Simulation summary

hybrid DFT (HSE06) run on monoclinic ZrO2 (space group P21/c), vanadium (V, which isn't a vacancy) on Zr's site, charge -2, spin 3/2, about C1 symmetry, nucleus: O with 2 Zr at 2.00 to 2.03 Å and 1 V at 2.09 Å, 2.09 Å from the atom with the most spin finished: ¹⁷O A-tensor eigenvalue of smallest magnitude = 0.87 MHz, principal component of A(¹⁷O) with the second-largest magnitude = 1.51 MHz, ¹⁷O principal hyperfine coupling constant (largest in magnitude) = 2.70 MHz, core spin-polarisation contribution to A_iso(¹⁷O) = 0.07 MHz
hybrid DFT (HSE06) run on alpha-Al2O3 (space group R-3c), F on O's site next to F on O's site, charge +1, spin 1/2, about C2 symmetry, nucleus: O with 4 Al at 1.80 to 1.99 Å, 1.8 Å from the atom with the most spin, mean of 2 alike, the lower in isotropic coupling's size of 2 such (remark: this charge is never the stable one) finished: ¹⁷O A-tensor eigenvalue of smallest magnitude = -8.15 MHz, principal component of A(¹⁷O) with the second-largest magnitude = -8.18 MHz, ¹⁷O principal hyperfine coupling constant (largest in magnitude) = -10.9 MHz, core spin-polarisation contribution to A_iso(¹⁷O) = 0.31 MHz
hybrid DFT (HSE06) run on monoclinic HfO2, Os substituting for Hf, charge +3, spin 1/2, about C1 symmetry, nucleus: O with 1 Os at 1.84 Å and 2 Hf at 2.31 Å, 1.84 Å from the atom with the most spin finished: ¹⁷O A-tensor eigenvalue of smallest magnitude = 9.90 MHz, principal component of A(¹⁷O) with the second-largest magnitude = 10.9 MHz, ¹⁷O principal hyperfine coupling constant (largest in magnitude) = -46.8 MHz, core spin-polarisation contribution to A_iso(¹⁷O) = 14.3 MHz
hybrid DFT (HSE06) run on α-quartz SiO2 (space group P3221), Sn on Si's site next to interstitial Li, charge 0, spin 1/2, about C1 symmetry, nucleus: O with 1 Si at 1.59 Å and 1 Sn at 1.96 Å, 1.96 Å from the atom with the most spin finished: ¹⁷O A-tensor eigenvalue of smallest magnitude = -57.7 MHz, principal component of A(¹⁷O) with the second-largest magnitude = -58.0 MHz, ¹⁷O principal hyperfine coupling constant (largest in magnitude) = -109 MHz, core spin-polarisation contribution to A_iso(¹⁷O) = 12.9 MHz
hybrid DFT (HSE06) run on ZrHfO4 (space group Pc), Si substituting for Hf complexed with La substituting for Zr, polar orthorhombic phase, Hf and Zr in alternate (001) planes, charge 0, spin 1/2, about C1 symmetry, nucleus: O with 1 Hf at 1.99 Å, 1 Zr at 2.05 Å and 1 O at 2.19 Å, with the most spin (remark: a lower, rearranged state exists) finished: ¹⁷O A-tensor eigenvalue of smallest magnitude = 50.2 MHz, principal component of A(¹⁷O) with the second-largest magnitude = 52.0 MHz, ¹⁷O principal hyperfine coupling constant (largest in magnitude) = -236 MHz, core spin-polarisation contribution to A_iso(¹⁷O) = 82.6 MHz
hybrid DFT (HSE06) run on beta-Ga2O3 (space group C2/m), C on O's site, charge -1, spin 1/2, on the O site with 3 Ga at a mean 1.87 Å, about Cs symmetry, nucleus: O with 3 Ga at 1.87 to 1.94 Å, 3.06 Å from the atom with the most spin, mean of 2 alike finished: ¹⁷O A-tensor eigenvalue of smallest magnitude = -4.84 MHz, principal component of A(¹⁷O) with the second-largest magnitude = -5.00 MHz, ¹⁷O principal hyperfine coupling constant (largest in magnitude) = -11.7 MHz, core spin-polarisation contribution to A_iso(¹⁷O) = 1.51 MHz
hybrid DFT (HSE06) run on bixbyite In2O3 (space group Ia-3), vanadium (V, which isn't a vacancy) on In's site, charge +1, spin 1/2, on the In site with 6 O at a mean 2.19 Å, about C2 symmetry, nucleus: O with 1 V at 1.88 Å and 3 In at 2.26 to 2.38 Å, 1.88 Å from the atom with the most spin, mean of 2 alike finished: ¹⁷O A-tensor eigenvalue of smallest magnitude = 0.39 MHz, principal component of A(¹⁷O) with the second-largest magnitude = 7.47 MHz, ¹⁷O principal hyperfine coupling constant (largest in magnitude) = 7.75 MHz, core spin-polarisation contribution to A_iso(¹⁷O) = -4.73 MHz